[PBEsol] c-boron nitride, P-on-B substitution (P_B), neutral charge state (remark: from a small supercell, whose images affect the defect strongly): distance from P to B (the nearest B) = 1.91 Å, stretching force constant between P and B (the nearest B) = 13.1 eV/Å²
[r2SCAN + SOC] tetragonal Ca5Ge3 [I4/mcm], crystal structure from r2SCAN (remark: the structure isn't fully relaxed; its Fermi surface is small, so slight doping could change this greatly): ballistic conductance per area (across the (001) plane) = 0.0459 ×10¹⁵ S/m², ballistic conductance per area (across the (100) plane) = 0.0405 ×10¹⁵ S/m², ballistic conductance per area (across the (110) plane) = 0.0415 ×10¹⁵ S/m², ballistic conductance per area (across the (101) plane) = 0.0423 ×10¹⁵ S/m², ballistic conductance per area (across the (111) plane) = 0.0422 ×10¹⁵ S/m²
[scalar-relativistic ωB97M-V] isolated neutral N–Co atom pair, lowest state found, referenced to the free atoms (remark: not checked against measurements): interaction energy (0.125 Å apart) = 9228.1 eV, interaction energy (0.15 Å apart) = 6692.6 eV, interaction energy (0.2 Å apart) = 3803.5 eV, interaction energy (0.25 Å apart) = 2341.5 eV, interaction energy (0.3 Å apart) = 1543.0 eV, interaction energy (0.35 Å apart) = 1071.8 eV
[r2SCAN + defect scattering theory] tetragonal tungsten disilicide [I4/mmm], Ni-on-W substitution (Ni_W) (remark: not checked against measurements; only the initial slope, as a whole at.% may add far less): residual resistivity in the dilute limit (averaged over directions) = 75.1 μΩ cm per at.%, residual resistivity in the dilute limit (along a) = 98.5 μΩ cm per at.%, residual resistivity in the dilute limit (along c) = 28.3 μΩ cm per at.%
[RPBE//r2SCAN+rVV10] AlN(10-10), with one NH2 on each top Al and one H on each top N, after adsorbing 6.5 HCl per nm², A = 0.93 nm² per surface cell: shift of the vacuum level from the unmodified surface (against the potential deep in the slab) = 0.60 eV
[rev-vdW-DF2] CH3CNCH2 adsorbed on δ-Ni2Si(100) (b < a < c setting) with Ni termination (remark: this method missed its lab check): formation energy (against CH4(g), NH3(g) and H2(g)) = 3.19 eV
[PBEsol] gallium-doped wurtzite AlN (8.33% of cation sites), zero stress, one Al44Ga4N48 special quasirandom structure (SQS), single-domain (remark: not checked against measurements): elastic constant C11 = 375 GPa, elastic constant C12 = 135 GPa, elastic constant C13 = 105 GPa, elastic constant C33 = 360 GPa, elastic constant C44 = 109 GPa
[transition-state theory on rev-vdW-DF2 on r2SCAN+rVV10 geometries] hydrogenated amorphous silicon carbonitride (SiCN:H) with 39% H (modelled as Si36N22C28H54), one He atom (remark: not checked against measurements; the glass is a bond-switching model; uncertain by an order of magnitude or more; a real film may be far more permeable): log10 of the permeability in mol/(m s Pa) (dilute gas, 25 °C, median over 5 cells) = -15.4, log10 of the permeability in mol/(m s Pa) (dilute gas, 200 °C, median over 5 cells) = -14.4, log10 of the permeability in mol/(m s Pa) (dilute gas, 400 °C, median over 5 cells) = -13.9
[r2SCAN with HSE06 band edges] ferroelectric lithium niobate [R3c], Cu interstitial (Cu_i), under the most favourable growth conditions for the dopant, Δμ_Cu = 0 eV relative to the elemental phase (remark: a lower state may be missing; an unsure finite-size correction; not checked against measurements): formation energy with Fermi level at valence band top (charge +5) = -7.76 eV
[ωB97M-V//ωB97X-D3(BJ)] gas-phase ion-pair formation e⁻ + AlMe2(nPr) → AlMe(nPr)⁺ + CH3⁻ + e⁻ (remark: not checked against measurements): thermochemical threshold energy at 0 K = 9.31 eV
[harmonic transition-state theory on optB88-vdW//rev-vdW-DF2] the reaction CHNH* → CH* + NH* on Al/Rh-terminated RhAl(110) (remark: the same calculation in rev-vdW-DF2 missed its lab check on barriers): log10 of the forward rate constant in s⁻¹ (200 °C) = -0.5, log10 of the forward rate constant in s⁻¹ (300 °C) = 1.9, log10 of the forward rate constant in s⁻¹ (400 °C) = 3.6, log10 of the backward rate constant in s⁻¹ (300 °C, per site at unit coverages) = 1.9
[r2SCAN] tetragonal TiAlN2 [I41/amd], Ru-on-Ti substitution (Ru_Ti), ordered alloy: Bader charge of Ru = 0.98 e, magnetic moment of Ru = 0.0 μB, relaxation volume = 0.1 Å³, shortest Ru-N distance = 2.12 Å
[LAK on r2SCAN geometries] amorphous InGaZnO4 with a low mass density of 5.53 g cm⁻³, Ga atom (bonded to 5 O at 1.82 to 2.13 Å), defect-free, melt-quenched sample 6 (remark: such values missed their lab check; a learned potential made the glass; the sign means little, as η is near 1): quadrupole coupling C_Q of ⁷¹Ga = -21.2 MHz
[r2SCAN] boron-doped wurtzite Al0.67Sc0.33N (8.33% of cation sites), (0001) film, +3% epitaxial strain, one Al28Sc16B4N48 SQS supercell (remark: not checked against measurements): lattice constant a = 3.345 Å, lattice constant c = 4.742 Å
[r2SCAN on r2SCAN+rVV10 geometries] bare Al(111), surface Al atom (bonded to 9 Al, and to Zr of the adsorbate; level with the adsorbate-free surface's top heavy atom; one of 2 alike) beside intact adsorbed ZrCl4, coverage 0.91 per nm²: Bader charge of Al (ground state) = -0.13 e, Bader charge of Al (with the core hole, counting its charge) = -1.57 e
[LDA on PBEsol geometries] tetragonal dimolybdenum nitride [I41/amd], random vacancies on the Mo sublattice, concentration 18% on the molybdenum sublattice, 12.0 per 100 sites overall (remark: the perfect host distorts too; even the perfect host changes shape in PBEsol, so it may not keep this structure): density of states at the Fermi level = 0.53 states/(eV atom)